Hf2Ir2Au [P4/mbm] by r²SCAN => DOS at E$_{F}$ 0.52 per eV per atom